[Au(C2H7NO)2(H2O)]³⁺ complex in water, square planar, singlet, ligand bound by 1 alcohol OH and 2 amine N, protonated at alcohol O and coordinated alcohol O; ligand, in any protonation state: ethanolamine by ωB97M-V/SMD//B3LYP-D4 with no outer waters -> partial charge on Au from IAO population analysis 1.43 e, mean intrinsic atomic orbital charge per ethanolamine ligand 0.71 e, IAO charge on the water ligand 0.15 e, charge of the most positive hydrogen atom in the intrinsic atomic orbital basis 0.466 e